First-principles data

According to harmonic transition-state theory on optB88-vdW//rev-vdW-DF2, the reaction Ru(CH2CHCH2)2(cod)* → Ru(CH2CHCH2)(CH2CCH2)(cod)* + H* on Ru(0001) precovered with 7.5 NH per nm² (1.59 nm² cell, cod: 1,5-cyclooctadiene) (remark: the same calculation in rev-vdW-DF2 missed its lab check on clean surfaces' barriers; the layer has a lower arrangement that the search missed; any barrier to entering the layer is left out; may be too fast, as any rise to the separated fragments isn't counted) has a log10(reaction probability per collision from the gas) at 300 °C, site blocking by the layer ignored of -2.0. At the harmonic transition-state theory on r2SCAN+rVV10//rev-vdW-DF2 level, the reaction chd* → cyclo[CH2CHCHCHCHCH]* + H* on Mo(110) precovered with 2.9 (CH3)3CN per nm² (1.75 nm² cell, chd: 1,3-cyclohexadiene) (remark: the same calculation in rev-vdW-DF2 missed its lab check on clean surfaces' barriers; any barrier to entering the layer is left out; may be too fast, as any rise to the separated fragments isn't counted) shows a log10(reaction probability per collision from the gas) at 300 °C, site blocking by the layer ignored of 0.0.